DFT results

Calculations on a (100) film of AuCu₂Zn (thickness ≈ 8 Å, Hg substituted for the outermost Au) with DFT-PBEsol (remark: doubtful) yield a DOS near EF (about ±0.2 eV) of 0.284 states/eV per atom.
With mTASK, we obtain for a tetragonal Sc₄ZrPd₅(110) slab [P4/mmm, #123] (9.1 Å slab) a DOS near EF (about ±0.2 eV) of 0.590 states/eV per atom.
Calculations on a hexagonal Sc₃Pd₂In₃(10-10) slab [P-62m, #189] (19.2 Å slab) with DFT-PBEsol yield a DOS near EF (about ±0.2 eV) of 0.715 states/eV per atom.
With DFT-HSE06, we obtain for monoclinic BaPtAuBi₂ [P2₁/m, #11] a DOS near EF (about ±0.2 eV) of 0.331 states/eV per atom.
With HISS, we obtain for tetragonal YNbSn [P4/nmm, #129] a DOS near EF (about ±0.2 eV) of 0.788 states/eV per atom.
With DFT-r2SCAN, we obtain for a trigonal Hg₂NbF₆(10-10) slab [P-31m, #162] (8.7 Å slab) a DOS near EF (about ±0.2 eV) of 0.146 states/eV per atom.
Calculations on the (11-20) surface of Zr2GaC [P63/mmc] (8.2 Å film) with EV93 yield a DOS near EF (about ±0.2 eV) of 0.710 states/eV per atom.
With DFT-PBEsol, we obtain for Hf6GaSb2 [P-62m] a DOS near EF (about ±0.2 eV) of 0.321 states/eV per atom, a Voigt–Reuss–Hill shear modulus of 65.21 GPa, a modulus of elasticity (Hill average) of 167.7 GPa, a stiffness matrix element C11 of 224.7 GPa, a stiffness matrix element C12 of 94.54 GPa and a stiffness matrix element C13 of 93.64 GPa.
With DFT-r2SCAN, we obtain for a (100) film of Hf4Se (about 8 Å thick) a DOS near EF (about ±0.2 eV) of 1.130 states/eV per atom.
With DFT-HSE06, we obtain for the (10-10) surface of HfNiGa [P-62m] (5.9 Å film) a DOS near EF (about ±0.2 eV) of 0.657 states/eV per atom.
With DFT-PBEsol, we obtain for an orthorhombic V₃B₄(010) slab [Immm, #71] (4.5 Å slab) a DOS near EF (about ±0.2 eV) of 0.883 states/eV per atom.
Calculations on Sc6RhAs2 [P-62m] with optB86b-vdW yield a DOS near EF (about ±0.2 eV) of 1.384 states/eV per atom.
Calculations on tetragonal Y₃AgCu₂ [P4/mmm, #123] with DFT-r2SCAN yield a DOS near EF (about ±0.2 eV) of 0.555 states/eV per atom.
Calculations on rhombohedral Hf₂ZrN₂ [R3m, #160] with HSE12s yield a DOS near EF (about ±0.2 eV) of 0.453 states/eV per atom.
With r²SCAN+rVV10, we obtain for tetragonal V₅Cr₄Zn [P4/mmm, #123] a DOS near EF (about ±0.2 eV) of 0.832 states/eV per atom.
With DFT-PBEsol, we obtain for an orthorhombic barium vanadium trisulfide(010) slab (5.7 Å slab) a DOS near EF (about ±0.2 eV) of 0.693 states/eV per atom, a near-EF spin polarization of 81.10 % and a maximum atom-resolved spin moment of 0.488 μB.